First-principles data

- GaVO4 in I-4, (100) surface, ending in O over O and GaV, from the bulk band edges: HSE06 electron affinity 4.8 eV
- C12H36AgBiI12N4 in P-1, (-111) surface, ending in H (out of C2NH) over half a plane of C2H6I2, H, H, HI, C2N (out of C2NH) and C: r²SCAN+rVV10 surface energy σ 0.2 J m-2
- potassium zinc phosphide (KZn4P3) in R-3m, #166, K monovacancy, under the most favorable growth conditions for the defect: r²SCAN with HSE06 band edges defect formation energy at the valence band maximum (q = 0) 0.79 eV, defect formation energy at the valence band maximum (q = -1) 0.80 eV
- Sr2CuO2Br in R-3m, #166, Li substituting for Sr, under the most favorable growth conditions for the defect: r²SCAN with HSE06 band edges defect formation energy at the valence band maximum (q = 0) 1.51 eV, defect formation energy at the valence band maximum (q = -1) 2.90 eV
- Ba-Rh-Au compound Ba6RhAu in C2/m, #12: r²SCAN+rVV10 D(EF) with spin-orbit interaction 0.71 per eV per atom
- bixbyite In2O3 in Ia-3, Ge on In's site next to Ge on In's site: HSE06 net magnetic moment of the defect with charge +2 0 μ_B
- PbB4O7 in Pmn21, interstitial Pb, in the growth that favours it most: r²SCAN with HSE06 band edges (remark: further charges may be stable) formation energy with the Fermi level at midgap 7.65 eV
- CaZrO3 in R-3c, (10-14) surface, ending in O over CaZrO: r2SCAN out-of-plane displacement of outer oxygen atoms (positive away from the slab centre) -0.29 Å
- Rb3TlO2 in Pmmn: r²SCAN+rVV10 dNN(Tl–O) 2.20 Å, dNN(Rb–O) 2.71 Å
- β-GaS in P63/mmc, Cl on S's site: r²SCAN+rVV10 with HSE06 band edges unpaired-spin count for q = +1 0.00, unpaired-spin count for q = 0 1, unpaired-spin count for q = -1 0.00
- aluminum nitride (AlN), Ge substituting for Al next to Ge substituting for Al: HSE06 (2+/0) transition level above the valence band 4.13 eV, (2+/0) transition level below the conduction band 1.47 eV
- Pu2NBr3 in C2/m: r²SCAN+rVV10 ΔHf -1.9 eV per atom
- (100)-oriented C2H6K3O8P surface in P-1, #2, H termination above a half layer of O and K, from the bulk band edges: r²SCAN+rVV10 electron affinity -0.3 eV
- Si, Cu interstitial migration, q = 0, unpaired electrons: 1: HSE06 (remark: At the lowest form or the saddle a carrier is only weakly bound, and spreads over much of the supercell) migration barrier for 3D percolation 0.24 eV
- bismuth iron oxide (Bi3FeO7) in P21, #4, (100) surface plane, 2 Bi termination above O: r²SCAN+U surface energy σ 0.8 J m-2
- GaSbP (P content 75.6%) in F-43m, #216, random mixed crystal: r²SCAN+rVV10 ΔHf -0.4 eV per atom
- MgSn5Te6 in C2/m, Sn vacancy, site 4h at 0 0.17 0.5: HSE06 (0/-) acceptor level above the valence band 0.00 eV, (0/-) acceptor level below the conduction band 0.38 eV, (-/2-) double acceptor level above the valence band 0.00 eV, (-/2-) double acceptor level below the conduction band 0.38 eV
- barium silver tin selenide (BaAg2SnSe4) in I222, #23, Al substituting for Sn: HSE06 (0/-) acceptor level above the valence band 0.03 eV, (0/-) acceptor level below the conduction band 0.83 eV
- potassium titanium oxide (K2TiO3) in Cmcm, #63, Ga substituting for Ti: r²SCAN with HSE06 band edges no-phonon line energy for electron trapping by the defect in charge state 0 3.21 eV, reorganisation energy λ for electron capture by a centre of charge 0 1.03 eV, mean phonon energy of the q → q − 1 electron-capture transition with q = 0 49 meV, lower bound on the Huang–Rhys factor S for electron capture in charge state 0 21.0, classical nonradiative multiphonon (NMP) barrier for electron capture in charge state 0 1.15 eV, Eem (radiative e⁻ capture, initial charge 0) 2.18 eV
- magnesium zirconium nitride (MgZrN2) in I41/amd, #141, Li substituting for Mg, under the most favorable growth conditions for the defect: r²SCAN with HSE06 band edges formation energy with the Fermi level at midgap 1.18 eV
- InSiTe3 in P-31m, #162, I substituting for Te: DD-RSH-CAM (remark: further charges may be stable) (+/0) donor level above the valence band 1.03 eV, (+/0) donor level below the conduction band 0.02 eV
- yttrium rhodium copper silicide (Y2Rh2CuSi3) in Amm2, #38, (011) surface plane, a half layer of Y termination above Rh, Si and Cu: r2SCAN work function 3.7 eV
- iron tin germanide (Fe3SnGe2) in P6/mmm, #191, neutral Fe monovacancy, in the iron-rich limit: r2SCAN formation enthalpy 0.7 eV
- ZrSiO4 in I41/amd, #141, diffusion of the C_O-V_O complex, zircon-type, q = -2: HSE06 migration barrier for 3D percolation 4.08 eV, energy of the highest-lying transition state in which the impurity atom moves 4.08 eV
- (110)-oriented MgSO4 surface in Pnma, #62, O termination above O, from the bulk band edges: r2SCAN electron affinity 2.0 eV
- Mn2HfS4 in P4122, neutral Mn vacancy, site 4c at 0.25 0.25 0.38, Mn-rich: r2SCAN formation enthalpy 2.7 eV
- gallium aluminum nitride (GaAlN2) in Pmc21, #26, N self-interstitial: r²SCAN with HSE06 band edges (remark: further charges may be stable) zero-phonon line (ZPL) for hole capture at q = 0 2.31 eV, Franck–Condon relaxation energy on hole trapping by the 0 charge state 1.45 eV, average phonon energy ⟨ħω⟩ for hole trapping at a defect of charge 0 68 meV, lower limit of the Huang-Rhys parameter for hole capture at q = 0 21.2, classical barrier for nonradiative hole capture in charge state 0 0.13 eV, PL peak position for radiative hole capture by the 0 charge state 0.87 eV
- zinc tin oxide (Zn2SnO4) in Cmmm, #65: r²SCAN with HSE06 band edges EC − EF at the n-type dopability limit -0.89 eV
- (0001)-oriented hexagonal Ni3N surface, N termination above 3 Ni and, on the other side, 3 Ni termination above N: r2SCAN averaged surface energy E_surf 2.00 J m-2, tensile surface stress averaged over both faces and all in-plane directions 2.5 N/m
- beryllium sulfide (BeS) in R3m, #160, Li in an interstitial position, under the most favorable growth conditions for the defect: r²SCAN with HSE06 band edges formation energy with the Fermi level at midgap 0.85 eV
- (20-1)-oriented MnC2O4·2H2O surface in C2/c, #15, 2 H termination above O and MnC2O4: r²SCAN+U+rVV10 average surface stress (fxx + fyy)/2 (positive in tension) 0.4 N/m
- nickel scandium oxide (Ni2Sc2O7) in Fd-3m, #227, Sc self-interstitial, in equilibrium with the competing phases the host would decompose into: r²SCAN with HSE06 band edges formation energy with the Fermi level at midgap 3.89 eV